amorphous HfO2 with 6.7 F per nm², surface Hf atom (bonded to 3 O and 3 F, and to N of the adsorbate; 2.7 Å below the adsorbate-free surface's top heavy atom) beside intact adsorbed NH3, coverage 0.84 per nm²
functional: r2SCAN ΔSCF on r2SCAN+rVV10 geometries
remark: its lab check passed, but had no case like this; one small patch, and a learned potential made the glass; the surface is metastable, as it has a lower form; a bond of the surface opens; less sure for a transition metal in a compound
core-level Hf 4f7/2 binding-energy shift (relative to the substrate's own line): 0.62 eV
initial-state part of the Hf 4f7/2 shift (relative to the substrate's own line): 0.40 eV
final-state (screening) part of the Hf 4f7/2 shift (relative to the substrate's own line): 0.22 eV